Calculated properties

Q: What does HSE give for Ge on the Al site (GeAl) in celsian-type BaAl2Ge2O8 (8f lattice site located at 0.08, 0.13, 0.53)?
A: The transition level ε(−/+) measured from the VBM is 4.72 eV and the transition level ε(−/+) measured down from the CBM is 1.21 eV.

Task: estimate the r²SCAN result for Hf vacancy in HfZrO4 (space group Pc) (an ordered alloy) (remark: v_Hf can rearrange into a lower defect).
Answer: transition level ε(4−/2−) measured from the VBM 1.07 eV

Task: estimate the HSE result for the H interstitial (H_i) in wurtz-kesterite Cu2ZnSiS4.
Answer: transition level ε(−/+) measured from the VBM 1.30 eV and transition level ε(−/+) measured down from the CBM 1.75 eV

Q: What does HSE give for an Al monovacancy (VAl) in tetragonal ordered Ga0.5Al0.5P (space group P-4m2) (remark: further charges may be stable)?
A: The transition level ε(+/3+) measured from the VBM is 0.67 eV, the transition level ε(+/3+) measured down from the CBM is 1.61 eV, the transition level ε(2−/+) measured from the VBM is 1.24 eV, the transition level ε(2−/+) measured down from the CBM is 1.05 eV, the transition level ε(3−/2−) measured from the VBM is 1.64 eV and the transition level ε(3−/2−) measured down from the CBM is 0.65 eV.